- amorphous InGaZnO4, H atom (of a hydroxyl; nearest O at 0.981 and 1.92 Å; its O has In at 2.19 Å (which has 6 O), In at 2.27 Å (5 O)) at interstitial H (charge -1; as a hydroxyl; nearest metals Ga at 2.4 Å, In at 2.5 Å, In at 2.7 Å, In at 2.9 Å and In at 3.1 Å): r2SCAN (remark: such values missed their lab check, which had only other elements; a learned potential made the glass; metals trap two of the electrons, and in HSE06 such forms are almost never as stable as charge +1; includes a lasting rearrangement of the glass) quadrupole coupling C_Q of ²H 0.246 MHz, field-gradient asymmetry η 0.05